Within harmonic transition-state theory on RPBE//rev-vdW-DF2, the reaction AlH3(N(CH3)3)* → AlH2(N(CH3)3)* + H* on Ir(111) precovered with 11.6 F per nm² (1.03 nm² cell) (remark: it may split as it lands; the saddle has no imaginary mode on a rigid slab; may be too fast, as any rise to the separated fragments isn't counted) is found to have a log10 of the forward rate constant in s⁻¹ (200 °C) of 10.7, a log10 of the forward rate constant in s⁻¹ (300 °C) of 10.9 and a log10 of the forward rate constant in s⁻¹ (400 °C) of 11.1.